Calculated properties

Calculations on monoclinic ordered Cd0.5Hg0.5S (space group No. 5) with HSE06+D3(BJ) yield a Γ-point frequency of the computational cell's topmost phonon branch of 340.9 cm⁻¹.